Computed values

Within the study of a defect (r²SCAN+rVV10, against HSE06's band edges), Be on Al's site in ZnAl6As4Se4 (Pm) is found to have a ΔHf of the defect at EF = E_VBM + Eg/2 in its most favorable growth limit of 0.22 eV.

Within the study of a defect (r²SCAN, against HSE06's band edges), Ag in an interstitial position in CaB₂O₄ (calcium metaborate) (P6₃, #173) is found to have a ΔHf of the defect at EF = E_VBM + Eg/2 in its most favorable growth limit of 5.13 eV and a formation energy of interstitial Ag at mid-gap, referenced to elemental Ag of 5.13 eV.

A Zn-on-Sb substitution in stibiotantalite (TaSbO₄) was studied in the study of a defect (r²SCAN, against HSE06's band edges, with one trapped carrier's self-interaction removed), where its ΔHf of the defect at EF = E_VBM + Eg/2 in its most favorable growth limit equals 0.98 eV.

H in an interstitial position in GaZn₂CuTe₄ (Pmn2₁, #31) was studied in the study of a defect (r²SCAN, against HSE06's band edges), where its ΔHf of the defect at EF = E_VBM + Eg/2 in its most favorable growth limit equals 1.85 eV.

Within the study of a defect (r²SCAN+rVV10, against HSE06's band edges), H in an interstitial position in LuSbBr₃ (P3̄, #147) is found to have a ΔHf of the defect at EF = E_VBM + Eg/2 in its most favorable growth limit of 1.04 eV.

A Rb-on-Sr substitution in MgSrPI (P3m1, #156) was studied in the study of a defect (r²SCAN, against HSE06's band edges, with one trapped carrier's self-interaction removed), where its ΔHf of the defect at EF = E_VBM + Eg/2 in its most favorable growth limit equals 1.32 eV.

H in an interstitial position in MoWSeS₃ (Pnma, #62) was studied in the study of a defect (r²SCAN+rVV10, against HSE06's band edges), where its ΔHf of the defect at EF = E_VBM + Eg/2 in its most favorable growth limit equals 2.00 eV.

H in an interstitial position in Be₃ZnTe₄ (P3m1, #156) was studied in the study of a defect (r²SCAN+rVV10, against HSE06's band edges), where its ΔHf of the defect at EF = E_VBM + Eg/2 in its most favorable growth limit equals 1.23 eV.

H in an interstitial position in thenardite-type cadmium orthosilicate was studied in the study of a defect (r²SCAN, against HSE06's band edges), where its ΔHf of the defect at EF = E_VBM + Eg/2 in its most favorable growth limit equals -0.05 eV.

Within the study of a defect (r²SCAN+rVV10, against HSE06's band edges), interstitial H in BeGaAsTe (R3m) is found to have a ΔHf of the defect at EF = E_VBM + Eg/2 in its most favorable growth limit of 2.08 eV.

Within the study of a defect (r²SCAN, against HSE06's band edges, with one trapped carrier's self-interaction removed), a Zn-on-In substitution in In₂BeS₄ (I4̄, #82) is found to have a ΔHf of the defect at EF = E_VBM + Eg/2 in its most favorable growth limit of 0.52 eV.

Within the study of a defect (r²SCAN, against HSE06's band edges), Cu in an interstitial position in Mg₃CaO₄ (R3̄m, #166) is found to have a ΔHf of the defect at EF = E_VBM + Eg/2 in its most favorable growth limit of 5.42 eV and a formation energy of interstitial Cu at mid-gap, referenced to elemental Cu of 5.42 eV.

Cl in an interstitial position in cubic pyrochlore scandium pyrogermanate was studied in the study of a defect (r²SCAN, against HSE06's band edges), where its ΔHf of the defect at EF = E_VBM + Eg/2 in its most favorable growth limit equals 7.90 eV and its formation energy of interstitial Cl at mid-gap, referenced to elemental Cl equals 6.70 eV.

A Ca-on-In substitution in ordered In₀.₅Al₀.₅P (I4̄2d, #122) was studied in the study of a defect (r²SCAN, against HSE06's band edges, with one trapped carrier's self-interaction removed), where its ΔHf of the defect at EF = E_VBM + Eg/2 in its most favorable growth limit equals 1.51 eV.

Within the study of a defect (r²SCAN+rVV10, against HSE06's band edges, with one trapped carrier's self-interaction removed), a Na-on-Cd substitution in Cd₃Cs₂Te₄ (Ibam, #72) is found to have a ΔHf of the defect at EF = E_VBM + Eg/2 in its most favorable growth limit of -0.16 eV.

A P-on-S substitution in wurtz-kesterite ZnAg₂SiS₄ was studied in the study of a defect (r²SCAN, against HSE06's band edges), where its ΔHf of the defect at EF = E_VBM + Eg/2 in its most favorable growth limit equals 1.05 eV.

A Se-on-As substitution in Sn₂ZnMgAs₄ (I4̄, #82) was studied in the study of a defect (r²SCAN+rVV10, against HSE06's band edges), where its ΔHf of the defect at EF = E_VBM + Eg/2 in its most favorable growth limit equals 0.96 eV.

Cl in an interstitial position in pyrochlore lutetium pyrogermanate was studied in the study of a defect (r²SCAN, against HSE06's band edges), where its ΔHf of the defect at EF = E_VBM + Eg/2 in its most favorable growth limit equals 8.43 eV and its formation energy of interstitial Cl at mid-gap, referenced to elemental Cl equals 7.23 eV.

Within the study of a defect (r²SCAN, against HSE06's band edges, with one trapped carrier's self-interaction removed), Ca on Y's site in La3Y5Mg4Te4Se12 (Pm) is found to have a ΔHf of the defect at EF = E_VBM + Eg/2 in its most favorable growth limit of 0.40 eV.

H in an interstitial position in W₃SeS₅ (Cmc2₁, #36) was studied in the study of a defect (r²SCAN+rVV10, against HSE06's band edges), where its ΔHf of the defect at EF = E_VBM + Eg/2 in its most favorable growth limit equals 2.14 eV.

Within the study of a defect (r²SCAN+rVV10, against HSE06's band edges), Ge on As's site in SbAsS3 (Pnma) is found to have a ΔHf of the defect at EF = E_VBM + Eg/2 in its most favorable growth limit of 0.39 eV.

H in an interstitial position in 2H delafossite AlAuO₂ was studied in the study of a defect (r²SCAN+rVV10, against HSE06's band edges), where its ΔHf of the defect at EF = E_VBM + Eg/2 in its most favorable growth limit equals 2.80 eV.

H in an interstitial position in RhSe₂ (rhodium diselenide) (Pnma, #62) was studied in the study of a defect (r²SCAN, against HSE06's band edges), where its ΔHf of the defect at EF = E_VBM + Eg/2 in its most favorable growth limit equals 1.02 eV.

Within the study of a defect (r²SCAN, against HSE06's band edges, with one trapped carrier's self-interaction removed), Na on Sr's site in Sr2TiGeO6 (Fm-3m) is found to have a ΔHf of the defect at EF = E_VBM + Eg/2 in its most favorable growth limit of 0.11 eV.

Within the study of a defect (r²SCAN, against HSE06's band edges, with one trapped carrier's self-interaction removed), antisite Mg on the Al sublattice in magnesium aluminate spinel is found to have a ΔHf of the defect at EF = E_VBM + Eg/2 in its most favorable growth limit of -0.20 eV.

An Ag-on-Cd substitution in AlCdMg₂LiS₅ (Cc, #9) was studied in the study of a defect (r²SCAN+rVV10, against HSE06's band edges, with one trapped carrier's self-interaction removed), where its ΔHf of the defect at EF = E_VBM + Eg/2 in its most favorable growth limit equals -0.07 eV.

An Y-on-Ca substitution in CdCa₄O₅ (I4/m, #87) was studied in the study of a defect (r²SCAN+rVV10, against HSE06's band edges, with one trapped carrier's self-interaction removed), where its ΔHf of the defect at EF = E_VBM + Eg/2 in its most favorable growth limit equals -0.20 eV.

F in an interstitial position in Al₂TiO₅ (aluminum titanate) (C2/c, #15) was studied in the study of a defect (r²SCAN, against HSE06's band edges), where its ΔHf of the defect at EF = E_VBM + Eg/2 in its most favorable growth limit equals 3.91 eV and its formation energy of interstitial F at mid-gap, referenced to elemental F equals 0.95 eV.

Within the study of a defect (r²SCAN+rVV10, against HSE06's band edges), a Si-on-P substitution in BPH (P3m1, #156) is found to have a ΔHf of the defect at EF = E_VBM + Eg/2 in its most favorable growth limit of 0.31 eV.

H in an interstitial position in c-boron nitride was studied in the study of a defect (r²SCAN, against HSE06's band edges), where its ΔHf of the defect at EF = E_VBM + Eg/2 in its most favorable growth limit equals 4.92 eV.

H in an interstitial position in Cu₂AgPS₄ (Pmn2₁, #31) was studied in the study of a defect (r²SCAN, against HSE06's band edges), where its ΔHf of the defect at EF = E_VBM + Eg/2 in its most favorable growth limit equals 2.04 eV.

A Cu-site vacancy in enargite-type copper thiophosphate was studied in the study of a defect (r²SCAN+rVV10, against HSE06's band edges), where its ΔHf of the defect at EF = E_VBM + Eg/2 in its most favorable growth limit equals -0.71 eV.